formula	case	method	remark	minimum pseudocubic lattice parameter [Å]	intermediate pseudocubic lattice constant [Å]	long-axis lattice parameter of the pseudocubic cell [Å]
antipolar orthorhombic Pbca ZrO$_2$ with a magnesium cation fraction of 3.12% and a compensating oxygen-vacancy concentration of 1.56% of O sites	clamped to the polar phase's (001) plane at -2% biaxial strain, in its own lowest orientation, one quasi-random Zr31MgO63 cell	r²SCAN+rVV10	not checked against measurements	4.957	5.156	5.263
monoclinic (P21/c) HfO2 with Ti on 37.5% of the cation sites	stress-free, one quasi-random Hf20Ti12O64 cell	PBEsol	not checked against measurements	4.985	5.068	5.198
antipolar orthorhombic (Pbca) HfO2 with Al on 6.25% of the cation sites and Ta on 6.25% of the cation sites	stress-free, one quasi-random Hf28Al2Ta2O64 cell	r²SCAN+rVV10	not checked against measurements	4.959	5.024	5.189
antipolar orthorhombic Pbca ZrO$_2$ with an yttrium cation fraction of 6.25% and a compensating oxygen-vacancy concentration of 1.56% of O sites	clamped to the polar phase's (001) plane at 0% biaxial strain, in its own lowest orientation, one quasi-random Zr30Y2O63 cell	LDA	not checked against measurements	5.013	5.032	5.220
Hf$_{0.5}$Zr$_{0.5}$O$_2$ in the antipolar Pbca structure, dual-substituted on the cation sublattice with 12.5% Y and 12.5% Nb	stress-free, one quasi-random Hf12Zr12Y4Nb4O64 cell	r²SCAN+rVV10	not checked against measurements	5.028	5.087	5.248
antipolar orthorhombic Pbca HfO$_2$ with an yttrium cation fraction of 18.8% and a compensating oxygen-vacancy concentration of 4.69% of O sites	stress-free, one quasi-random Hf26Y6O61 cell	r2SCAN	a more distorted form of the stress-free antipolar phase is lower	5.086	5.135	5.252
HfO$_2$:Sr (3.12 cat%) in the monoclinic P21/c phase with compensating V_O on 1.56% of sites	clamped to the polar phase's (001) plane at 0% biaxial strain, in its own lowest orientation, one quasi-random Hf31SrO63 cell	PBEsol	not checked against measurements	5.023	5.240	5.274
tetragonal (P42/nmc) ZrO2 with In on 3.12% of the cation sites and Nb on 3.12% of the cation sites	stress-free, one quasi-random Zr30InNbO64 cell	HSE06	not checked against measurements	5.074	5.075	5.214
tetragonal P42/nmc phase of Hf$_{0.5}$Zr$_{0.5}$O$_2$ with Ga (3.12% of cation sites) and Sc (3.12% of cation sites), charge-balanced by vacancies on 1.56% of the O sublattice	stress-free, one quasi-random Hf15Zr15GaScO63 cell	LDA	not checked against measurements	5.012	5.014	5.085
monoclinic (P21/c) HfO$_2$ with Gd on 3.12% of cation sites and F on 1.56% of anion sites	stress-free, one quasi-random Hf31GdO63F cell	r²SCAN+rVV10	not checked against measurements	5.105	5.194	5.271
monoclinic (P21/c) Hf0.75Zr0.25O2 with Ba on 3.12% of the cation sites and compensating vacancies on 1.56% of the O sites	stress-free, one quasi-random Hf23Zr8BaO63 cell	HSE06	not checked against measurements	5.137	5.209	5.315
tetragonal P42/nmc ZrO$_2$	clamped to the polar phase's (001) plane at -1% biaxial strain, in its own lowest orientation	r²SCAN+rVV10	not checked against measurements	5.010	5.099	5.218
Hf$_{0.5}$Zr$_{0.5}$O$_2$ (Pca2₁)	clamped to the polar phase's (001) plane at -2% biaxial strain, in its own lowest orientation, one quasi-random Hf16Zr16O64 cell	r2SCAN	not checked against measurements	4.950	5.161	5.283
Hf$_{0.5}$Zr$_{0.5}$O$_2$:Al (6.25 cat%) in the monoclinic P21/c phase with compensating V_O on 1.56% of sites	clamped to the polar phase's (001) plane at 0% biaxial strain, in its own lowest orientation, one quasi-random Hf15Zr15Al2O63 cell	r2SCAN	not checked against measurements	5.030	5.261	5.286
tetragonal (P42/nmc) phase of ZrO$_2$ doped with Zn on 9.38% of cation sites, with 4.69% of the O sites vacant for charge compensation	stress-free, one quasi-random Zr29Zn3O61 cell	PBEsol	not checked against measurements; the tetragonal cell is distorted, and is tetragonal only on average	5.087	5.104	5.123
antipolar Pbca phase of ZrO$_2$ with 6.25% Ce substitution on the cation sublattice	clamped to the polar phase's (111) plane at -3% biaxial strain, in its own lowest orientation, one quasi-random Zr30Ce2O64 cell	PBEsol	not checked against measurements	5.008	5.044	5.203
P42/nmc ZrO$_2$ containing 6.25 cation% Si and non-compensating O vacancies on 1.56% of the O sublattice	stress-free, one quasi-random Zr30Si2O63 cell	r²SCAN+rVV10	not checked against measurements	5.060	5.067	5.181
tetragonal P42/nmc phase of ZrO$_2$ with Gd (3.12% of cation sites) and Sc (3.12% of cation sites), charge-balanced by vacancies on 1.56% of the O sublattice	stress-free, one quasi-random Zr30GdScO63 cell	r2SCAN	not checked against measurements	5.103	5.104	5.213
Hf$_{0.5}$Zr$_{0.5}$O$_2$:Sc (6.25 cat%) in the monoclinic P21/c phase with compensating V_O on 1.56% of sites	stress-free, one quasi-random Hf15Zr15Sc2O63 cell	HSE06	not checked against measurements	5.143	5.178	5.308
antipolar orthorhombic (Pbca) ZrO2 with Ga on 6.25% of the cation sites and compensating vacancies on 1.56% of the O sites	stress-free, one quasi-random Zr30Ga2O63 cell	LDA	not checked against measurements	4.978	5.030	5.189
monoclinic (P21/c) ZrO2 with Nb on 3.12% of the cation sites and N on 1.56% of the anion sites	stress-free, one quasi-random Zr31NbO63N cell	r²SCAN+rVV10	not checked against measurements	5.125	5.224	5.294
t-phase HfO$_2$ (space group P42/nmc) with 25 cation% Zr	stress-free, one quasi-random Hf24Zr8O64 cell	r²SCAN+rVV10	-	5.055	5.055	5.184
t-Hf$_{0.5}$Zr$_{0.5}$O$_2$ (space group P42/nmc) with 6.25% Al on cation sites, 1.56% compensating V_O and 1.56% uncompensated V_O, each per O site	stress-free, one quasi-random Hf15Zr15Al2O62 cell	r²SCAN+rVV10	not checked against measurements	5.043	5.046	5.171
ZrO$_2$:Ca (6.25 cat%) in the monoclinic P21/c phase with compensating V_O on 3.12% of sites	clamped to the polar phase's (001) plane at -2% biaxial strain, in its own lowest orientation, one quasi-random Zr30Ca2O62 cell	PBEsol	not checked against measurements	4.977	5.102	5.430